Calculated properties

orthorhombic MgPt3Sn5 (space group Imm2) by r2SCAN meta-GGA → volume 21.9 Å³ per atom
TiNbN2 (space group P63/mmc) by r2SCAN meta-GGA → density 6.94 g/cm³, cohesive energy 6.77 eV/atom, states at Fermi level 0.599 per eV per atom
monoclinic CaAlSiN3 (110) surface (space group Cc) by r2SCAN meta-GGA (remark: may be polar) → surface energy 1.83 J/m²
Pd15BeZnBi7 (space group P1) by r2SCAN meta-GGA → density 11.99 g/cm³, cohesive energy 3.69 eV/atom, states at Fermi level 0.35 per eV per atom
orthorhombic YPd4AgHg (space group Cmmm) by r2SCAN meta-GGA → bulk modulus 129 GPa
KGaS2 (space group C2/c) by HSE06 hybrid DFT → volume 25.3 Å³ per atom
Al2W3N6 (space group P63/mcm) by r2SCAN meta-GGA → density 10.71 g/cm³, energy above competing phases -36 meV/atom, cohesive energy 6.41 eV/atom
monoclinic Y2Zr5O12S (space group P2_1/m) by r2SCAN+rVV10 → calculated band gap 3.77 eV